First-principles data

the study of doping limits (r²SCAN, against HSE06's band edges) run on Bi1 O3 Y1 (R3c) finished: p-type doping limit relative to the valence band maximum = 1.21 eV
the study of doping limits (r²SCAN+rVV10, against HSE06's band edges) run on Br3 Pb1 Rb1 (Pnma) finished: p-type doping limit relative to the valence band maximum = 0.02 eV
the study of doping limits (r²SCAN, against HSE06's band edges) run on Ag2 S2 Se1 Sn1 (Cmc21) finished: p-type doping limit relative to the valence band maximum = 0.02 eV
the study of doping limits (r²SCAN+rVV10, against HSE06's band edges) run on La1 N3 O3 Sr1 Ta2 (Pc) finished: p-type doping limit relative to the valence band maximum = 1.58 eV, n-type doping limit below the conduction band minimum = -0.01 eV
the study of doping limits (r²SCAN, against HSE06's band edges) run on ordered Mg0.25Cd0.75S (Pmn21) finished: p-type doping limit relative to the valence band maximum = 0.12 eV, n-type doping limit below the conduction band minimum = -0.61 eV
the study of doping limits (r²SCAN, against HSE06's band edges) run on Al1 Cu1 S1 Se1 (Cc) finished: p-type doping limit relative to the valence band maximum = -0.20 eV, n-type doping limit below the conduction band minimum = 1.30 eV, min(n-type doping limit below CBM, p-type doping limit above VBM) = -0.20 eV
the study of doping limits (r²SCAN, against HSE06's band edges) run on Ba2 O5 S1 (C2/m) finished: p-type doping limit relative to the valence band maximum = 0.99 eV
the study of doping limits (r²SCAN, against HSE06's band edges) run on In4 Se4 Sn1 (Pa-3) finished: p-type doping limit relative to the valence band maximum = 0.35 eV, n-type doping limit below the conduction band minimum = -0.27 eV